Calculated properties

| Compound | Space group | Case | Theory | Remark | Result |
|---|---|---|---|---|---|
| MgCd₃Zn₂S₆ | P3m1 | under biaxial strain of -1% in the (112̄0) plane | DFT (r2SCAN) | - | theoretical smallest direct gap 1.916 eV |
| Pt₃Pd₄Ge₄ | P3m1 | - | DFT (r2SCAN) | - | formation energy -0.37 eV/atom |
| manganese aluminum | Pm3̄m | under uniaxial strain of -0.75% in the [111] direction | DFT-LDA | - | net magnetic moment 0.88 μB/atom |
| CH₈N₄O₄S | P1̄ | - | HSE06+D3(BJ) | doubtful | mean electron effective mass 6.04 m_e |
| K₂CdSiTe₄ | I4̄2m | ordered I4̄2m structure with 33% unlike-atom pairs | hybrid DFT (HSE06) | - | density 4.505 g/cm³; mean distance to the nearest neighbour 2.863 Å; lattice constant a 8.697 Å; lattice constant c 21.32 Å |
| Ga₄CO₄ | Cmc2₁ | - | HSE06@PBE | - | theoretical band gap 4.20 eV |
| Sn₂HfS₆ | - | sheet, in the unit cell of Sn₂PtS₆ | DFT (r2SCAN) | without LO-TO splitting | highest zone-center phonon frequency 359 cm-1 |
| Fr₂HfCl₆ | P3̄m1 | - | DFT (r2SCAN) | - | mean electron effective mass 2.24 m_e |